Calculated properties

r2SCANh run on TaBi3La12O28 (C2/m) finished: calculated band gap = 3.0 eV